Calculated properties

compound  case  functional  remark  result
amorphous In-Ga-Zn-O (In:Ga:Zn = 1:3:2)  metal atom (of those within 4 Å) whose 1s level changes most at an O vacancy (charge +2)  LAK ΔSCF on r2SCAN geometries  not checked against measurements; a learned potential made the glass; most sites include a lasting rearrangement of the glass  scatter (1σ) of the core-level Zn 2p binding-energy shift (over 9 sites where that is Zn) 0.62 eV
amorphous InGaZnO4  metal atom (of those within 4 Å) whose 1s level changes most at interstitial H (charge +1)  LAK ΔSCF on r2SCAN geometries  not checked against measurements; a learned potential made the glass; some sites aren't minima in HSE06; some sites include a lasting rearrangement of the glass  scatter (1σ) of the core-level Zn 2p binding-energy shift (over 25 sites where that is Zn) 0.33 eV